At the DFT (r2SCAN) level, ScF3 (R-3c) shows a 298 K rms displacement ⟨u_c²⟩^(1/2) of scandium atoms of 0.083 angstrom, a square root of the mean-square displacement (MSD) of Sc along an axis normal to c at 298 K of 0.083 angstrom, a 298 K rms displacement ⟨u_c²⟩^(1/2) of fluorine atoms of 0.148 angstrom and a square root of the mean-square displacement (MSD) of F along an axis normal to c at 298 K of 0.142 angstrom.
According to DFT (r2SCAN), CuAlS2 (P-4m2) has a 298 K rms displacement ⟨u_c²⟩^(1/2) of copper atoms of 0.119 angstrom, a square root of the mean-square displacement (MSD) of Cu along an axis normal to c at 298 K of 0.120 angstrom, a 298 K rms displacement ⟨u_c²⟩^(1/2) of aluminum atoms of 0.092 angstrom, a square root of the mean-square displacement (MSD) of Al along an axis normal to c at 298 K of 0.089 angstrom, a 298 K rms displacement ⟨u_c²⟩^(1/2) of sulfur atoms of 0.088 angstrom and a square root of the mean-square displacement (MSD) of S along an axis normal to c at 298 K of 0.090 angstrom.
According to DFT (r2SCAN), RbNa2BO3 (Pmmn) has a Rb a-axis RMS displacement at 298 K of 0.121 angstrom, an rms displacement of Rb along the b axis at 298 K of 0.129 angstrom, a 298 K rms displacement ⟨u_c²⟩^(1/2) of rubidium atoms of 0.126 angstrom, a Na a-axis RMS displacement at 298 K of 0.112 angstrom, an rms displacement of Na along the b axis at 298 K of 0.115 angstrom and a 298 K rms displacement ⟨u_c²⟩^(1/2) of sodium atoms of 0.109 angstrom.
According to r2SCAN+U, KNiAl2(PO4)3·2H2O (C2/c) has a K a-axis RMS displacement at 298 K of 0.188 angstrom, an rms displacement of K along the b axis at 298 K of 0.130 angstrom, a 298 K rms displacement ⟨u_c²⟩^(1/2) of potassium atoms of 0.237 angstrom, a Ni a-axis RMS displacement at 298 K of 0.075 angstrom, an rms displacement of Ni along the b axis at 298 K of 0.079 angstrom and a 298 K rms displacement ⟨u_c²⟩^(1/2) of nickel atoms of 0.087 angstrom.
At the DFT (r2SCAN) level, Sr2AuN (Cmcm) shows a N a-axis RMS displacement at 298 K of 0.100 angstrom, an rms displacement of N along the b axis at 298 K of 0.103 angstrom and a 298 K rms displacement ⟨u_c²⟩^(1/2) of nitrogen atoms of 0.103 angstrom.
At the r2SCAN+rVV10 level, Na3BaSr2Sb3 (Amm2) shows a Na a-axis RMS displacement at 298 K of 0.132 angstrom, an rms displacement of Na along the b axis at 298 K of 0.136 angstrom, a 298 K rms displacement ⟨u_c²⟩^(1/2) of sodium atoms of 0.137 angstrom, a Ba a-axis RMS displacement at 298 K of 0.106 angstrom, an rms displacement of Ba along the b axis at 298 K of 0.105 angstrom and a 298 K rms displacement ⟨u_c²⟩^(1/2) of barium atoms of 0.124 angstrom.
According to DFT (r2SCAN), CuPS3 (P42/mnm) has a 298 K rms displacement ⟨u_c²⟩^(1/2) of copper atoms of 0.138 angstrom, a square root of the mean-square displacement (MSD) of Cu along an axis normal to c at 298 K of 0.138 angstrom, a 298 K rms displacement ⟨u_c²⟩^(1/2) of phosphorus atoms of 0.092 angstrom, a square root of the mean-square displacement (MSD) of P along an axis normal to c at 298 K of 0.112 angstrom, a 298 K rms displacement ⟨u_c²⟩^(1/2) of sulfur atoms of 0.114 angstrom and a square root of the mean-square displacement (MSD) of S along an axis normal to c at 298 K of 0.124 angstrom.
According to DFT (r2SCAN), M-type LuTaO4 (C2/c) has an O a-axis RMS displacement at 298 K of 0.077 angstrom, an rms displacement of O along the b axis at 298 K of 0.074 angstrom and a 298 K rms displacement ⟨u_c²⟩^(1/2) of oxygen atoms of 0.077 angstrom.
At the DFT (r2SCAN) level, ZnSnGe2O6 (C2/c) shows a Ge a-axis RMS displacement at 298 K of 0.089 angstrom, an rms displacement of Ge along the b axis at 298 K of 0.099 angstrom, a 298 K rms displacement ⟨u_c²⟩^(1/2) of germanium atoms of 0.078 angstrom, an O a-axis RMS displacement at 298 K of 0.145 angstrom, an rms displacement of O along the b axis at 298 K of 0.141 angstrom and a 298 K rms displacement ⟨u_c²⟩^(1/2) of oxygen atoms of 0.101 angstrom.
At the DFT (r2SCAN) level, K2(HCO3)F·H2O (P21/m) shows a F a-axis RMS displacement at 298 K of 0.151 angstrom, an rms displacement of F along the b axis at 298 K of 0.183 angstrom and a 298 K rms displacement ⟨u_c²⟩^(1/2) of fluorine atoms of 0.143 angstrom.
At the r2SCAN+U level, Ag5Cr2F12 (C2/m) shows an Ag a-axis RMS displacement at 298 K of 0.128 angstrom, an rms displacement of Ag along the b axis at 298 K of 0.136 angstrom, a 298 K rms displacement ⟨u_c²⟩^(1/2) of silver atoms of 0.161 angstrom, a Cr a-axis RMS displacement at 298 K of 0.115 angstrom, an rms displacement of Cr along the b axis at 298 K of 0.087 angstrom and a 298 K rms displacement ⟨u_c²⟩^(1/2) of chromium atoms of 0.125 angstrom.
At the r2SCAN+rVV10 level, o'-P2O5 (Pnma) shows a P a-axis RMS displacement at 298 K of 0.080 angstrom, an rms displacement of P along the b axis at 298 K of 0.063 angstrom, a 298 K rms displacement ⟨u_c²⟩^(1/2) of phosphorus atoms of 0.073 angstrom, an O a-axis RMS displacement at 298 K of 0.099 angstrom, an rms displacement of O along the b axis at 298 K of 0.091 angstrom and a 298 K rms displacement ⟨u_c²⟩^(1/2) of oxygen atoms of 0.096 angstrom.